DFT results

## a-InGaZnO₄ (low density, 4.75 g/cc), O atom (bonded to 1 In, 1 Ga and 1 Zn; 2.78 Å from the defect) at interstitial H (charge -1; as H on metal; nearest metals Zn at 1.7 Å, In at 1.8 Å, Zn at 2.9 Å, In at 3.2 Å and Ga at 3.3 Å)
DFT (r2SCAN) results
remark: not checked against measurements; a learned potential made the glass; usually not the lowest form at this charge; without the cell's charged background, about 0.2 eV higher per unit of positive charge; with the core hole its sign may differ
initial-state ΔBE(O 1s) vs. the O mean in the defect-free film: 0.09 eV
initial-state contribution to the O 1s binding energy shift, referenced to the same atom with no defect present: -0.02 eV

## amorphous In-Ga-Zn oxide (In:Ga:Zn = 2:1:1), O atom (bonded to 2 In and 1 Zn; 3.81 Å from the defect) at an O vacancy holding one H (charge +1; as H on metal; the missing O was bonded to 2 In and 2 Zn; nearest metals Zn at 1.8 Å, Zn at 2.0 Å, In at 2.3 Å, In at 2.6 Å and Ga at 3.4 Å)
DFT (r2SCAN) results
remark: not checked against measurements; a learned potential made the glass; without the cell's charged background, about 0.2 eV higher per unit of positive charge; with the core hole its sign may differ
initial-state ΔBE(O 1s) vs. the O mean in the defect-free film: -0.31 eV
initial-state contribution to the O 1s binding energy shift, referenced to the same atom with no defect present: 0.16 eV